According to rev-vdW-DF2//r²SCAN+rVV10, the removal of one surface atom as RuCl4(g) on initially clean Ru(0001) after adsorption of 5.3 Cl atoms per nm² (in-plane supercell area: 0.76 nm2) (remark: not checked against measurements; an upper bound) has a removal energy (at the easiest site found, with any ligands taken from the surface) of 10.35 eV.
According to rev-vdW-DF2, Co(iPr-amd)2 adsorbed on Co/Si-terminated CoSi2(110) (iPr-amd: N,N'-diisopropylacetamidinate) (remark: this method missed its lab check on binding energies) has a harmonic free energy of adsorption at 10 Pa (200 °C) of -0.91 eV, a harmonic free energy of adsorption at 10 Pa (300 °C) of -0.52 eV and a harmonic free energy of adsorption at 10 Pa (400 °C) of -0.15 eV.
According to rev-vdW-DF2, dissociation of adsorbed CH₂C into CHC* and H* on Si-terminated t-WSi₂(112) (tetragonal) (remark: not checked against measurements; the surface itself rearranges) has a reaction energy (each species adsorbed separately) of -0.21 eV.
At the HSE06 on r²SCAN geometries level, an O atom (bonded to 3 In and 1 Zn at 1.93 to 2.30 Å) in indium zinc oxide (amorphous, 2 In per 1 Zn) (defect-free quenched configuration #2) (remark: such values missed their lab check; a learned potential made the glass) shows a quadrupole coupling C_Q of ¹⁷O of -2.29 MHz.
At the HSE06 on r²SCAN+rVV10 geometries level, a free-standing (011) film of 8 cation layers cut from polar orthorhombic (Pca21) ZrO2 (polar axis c, bare, faces named by its polarization as cut) (remark: not checked against measurements; the film left that phase as it relaxed, and what it became depends on the search) shows an excess energy per surface area (mean of both faces, relative to the crystal) of 1.164 J/m², an energy relative to the bulk monoclinic (P21/c) phase of 406.1 meV per cation and a vacuum level at the polarization's positive face minus that at its negative face of 0.00 eV.
At the optB88-vdW//rev-vdW-DF2 level, the reaction Sc(MeCp)3* → Sc(cyclo[C(CH2)CHCHCHCH])(MeCp)2* + H* on Al/Sc-terminated Al3Sc(111) (remark: the same calculation in rev-vdW-DF2 missed its lab check) shows an activation barrier from the adsorbed reactant of 1.23 eV and an energy of the transition state relative to the gas-phase reactant of -0.48 eV.
According to PBEsol ΔSCF on r²SCAN+rVV10 geometries, a C atom (in C5HF6O2; bonded to 3 F and C; one of 2 alike) of reacted hexafluoroacetylacetone (enol) (split into C5HF6O2 (on Al) and H (on O)) on pristine α-Al₂O₃(0001) (at a coverage of 0.73/nm²) (remark: its lab check passed, but had no case like this; other products may be lower; less sure, as electrons probably drifted into a level that the hole pulls down) has a core-level C 1s binding energy (from the vacuum level of the adsorbate-free surface, calibrated to one measured line) of 297.80 eV.
At the RPBE//r²SCAN+rVV10 level, the reaction Hf-O-H* + LaCp3 → Hf-O-La(C5H5)2* + CpH (next cycle's ligand exchange; following O-H* + HfCl4 → O-HfCl3* + HCl and then O-HfCl3* + H2O → O-HfCl2(OH)* + HCl and then O-HfCl2(OH)* + H2O → O-HfCl(OH)2* + HCl and then O-HfCl(OH)2* + H2O → O-Hf(OH)3* + HCl; the grafted Hf is bonded to one O and one OH of the surface) on SiO₂(101) surface (α-cristobalite) bearing 4.9 OH/nm² as single silanols (1.63 nm² simulation cell) (remark: r2SCAN+rVV10 missed its lab check on barriers) shows an activation barrier (from the adsorbed state) of 0.56 eV, a transition-state energy (relative to the separated reactants) of 0.74 eV, a reverse barrier (from the adsorbed products) of 0.68 eV and an overall barrier (largest rise from any state to a later one, desorption included) of 0.74 eV.
At the harmonic transition-state theory on rev-vdW-DF2 level, the reaction Mo((CH3)3CN)2(N(CH3)2)2(NH)* → Mo((CH3)3CN)2(N(CH3)2)(NH)* + N(CH3)2* on Mo/N-terminated β-Mo2N(001) (remark: this method missed its lab check on barriers; the program warned about an electronic state) shows a log10 of the backward rate constant in s⁻¹ (300 °C, per site at unit coverages) of -5.5.
According to r²SCAN ΔSCF on r²SCAN+rVV10 geometries, a surface Zn atom (bonded to 4 O; 1.1 Å below the adsorbate-free surface's top heavy atom) beside intact adsorbed TiCl4 on amorphous InGaZnO₄ with a surface OH density of 6.9 nm⁻² (at a coverage of 0.86/nm²) (remark: its lab check passed, but had no case like this; one small patch, and a learned potential made the glass; the surface is metastable, as it has a lower form; a bond of the surface opens) has a core-level Zn 2p3/2 binding-energy shift (relative to the substrate's own line) of 0.94 eV, an initial-state part of the Zn 2p3/2 shift (relative to the substrate's own line) of 0.78 eV and a final-state (screening) part of the Zn 2p3/2 shift (relative to the substrate's own line) of 0.16 eV.
According to HSE06, diffusion of interstitial Cu in ordered Hf₀.₅Zr₀.₅O₂ [Pc, #7] (an ordered alloy, path: the lowest for long-range travel along one line, charge +1) (remark: not checked against measurements) has a migration barrier of 1.18 eV.
According to rev-vdW-DF2, Mo(CO)₃* dissociation to Mo(CO)₂* + CO* on Mo₃Si(110)-Si (remark: an earlier saddle may be higher) has a Mo-O distance in the transition state (breaking bond) of 2.77 Å, a magnitude of the transition state's imaginary frequency (rigid slab) of 64 cm-1, a net Bader charge on the adsorbate in the transition state of -0.37 e and a zero-point correction to the forward barrier of -0.03 eV.
At the optB88-vdW//rev-vdW-DF2 level, the reaction Ir(acac)(CO)2* + O* → Ir(acac)(CO)* + CO2* on Ir(111) precovered with 5.0 O per nm² (1.61 nm² cell, acac: acetylacetonate) (remark: the same calculation in rev-vdW-DF2 missed its lab check on clean surfaces' barriers; the barrier may be too high, as the path starts above the reactants' lowest state; the barrier may be too low, as DFT didn't follow the whole path; DFT didn't follow the whole path) shows an activation barrier from the separately adsorbed reactants of 1.78 eV.
According to r²SCAN+rVV10, Ta2 on S-deficient monolayer MoS₂ (freestanding, one S vacancy per 16 top S sites) (lowest-energy structure lying parallel to the surface) (remark: the flat form isn't level) has a shortest Ta-Ta distance within the cluster of 2.45 Å, a shortest distance to a surface S atom of 2.41 Å, a net Bader charge on the cluster of 1.42 e, a net Hirshfeld spin moment on the cluster of 1.3 μB and an adhesion energy against the free cluster frozen in this shape (positive if bound) of 7.94 eV.
According to ωB97X-D3(BJ), gaseous TaCl2Br2⁺ (singlet, cation of: dibromodichlorotantalum) has a Hirshfeld charge on the Ta atom of 0.67 e, a Hirshfeld charge on each Cl atom of 0.05 e and a Hirshfeld charge on each Br atom of 0.12 e.
At the r²SCAN-D4//ωB97X-D3(BJ) level, the gas-phase dissociative ionization e⁻ + AlH2(OSiMe3) → AlH2 + OSiMe3⁺ (rearranged) + 2 e⁻ (remark: not checked against measurements) shows a thermochemical threshold energy at 0 K of 11.65 eV.
At the rev-vdW-DF2 level, transfer of NO from adsorbed Mo(NO) to the Mo(111) surface, leaving a Mo adatom (remark: this method missed its lab check; only an estimate, as no saddle converged) shows an activation barrier from the adsorbed reactant of 0.27 eV.
According to LDA, HfO₂:Sm (Pca2₁, 6.25% cation-site substitution, 1.56% of O sites vacant for charge balance) (zero stress, one Hf₃₀Sm₂O₆₃ special quasirandom structure (SQS)) (remark: not checked against measurements) has a mean optical permittivity of 5.12.
According to rev-vdW-DF2, SiF₄ adsorbed on Si-terminated MnP-type RhSi(011) (axes b < a < c) (remark: this method missed its lab check) has an adsorption energy (negative if bound) of -0.23 eV and a formation energy (against HF(g), SiH4(g) and H2(g)) of -5.38 eV.
According to r²SCAN + transition-state theory, interstitial molecular H₂ in amorphous gallium zinc oxide (Ga:Zn = 1:5) (average over sites adjacent to voids) (remark: a learned potential made the glass; not checked against measurements) has a log10 of the lowest-barrier hop's rate per second (charge 0, H2 moves to another place, at 100 °C) of 1.2, a log10 of the lowest-barrier hop's rate per second (charge 0, H2 moves to another place, at 250 °C) of 4.4 and a log10 of the lowest-barrier hop's rate per second (charge 0, H2 moves to another place, at 400 °C) of 6.1.
According to PBEsol + Kubo-Greenwood, a random distribution of interstitial hydrogen in Co [P6₃/mmc, #194] (6.2 per 100 host sites, ferromagnetic initial configuration, static lattice, directionally averaged, two-current model) (remark: not checked against measurements; the extrapolation to zero broadening is over 20% unsure; may be somewhat high, as the method gives the perfect crystal a resistivity too; spin mixing could raise it; functionals differ widely on it) has a residual resistivity of 5.6 μΩ cm and a residual resistivity per defect concentration of 0.90 μΩ cm per % of sites.
According to transition-state theory on optB88-vdW//r²SCAN+rVV10, the reaction Ru(EtCp)(dmpd) → Ru(EtCp)* + dmpd* (Ru(EtCp)(dmpd) = (2,4-dimethylpentadienyl)(ethylcyclopentadienyl)ruthenium) on clean (111) surface of copper (supercell area 0.88 nm², p_gas = 10 Pa) (remark: r2SCAN+rVV10 missed its lab check on sticking probabilities; a higher saddle may lie on the way; a structure isn't fully relaxed; crowded by its periodic images; the saddle covers only part of the step; with estimated vibrations) has a log10 of the rate constant of the reaction from the adsorbed state in s⁻¹ (250 °C) of -1.1.
At the CCSD(T)//ωB97X-D3(BJ) level, the gas-phase dissociative electron attachment e⁻ + InMe2(NCO) → InMe2 + NCO⁻ (remark: not checked against measurements) shows a thermochemical threshold energy at 0 K of 0.66 eV.
At the CCSD(T)//ωB97X-D3(BJ) level, the gas-phase dissociative electron attachment e⁻ + Ni(allyl) → Ni⁻ + allyl (remark: not checked against measurements) shows a thermochemical threshold energy at 0 K of 1.13 eV.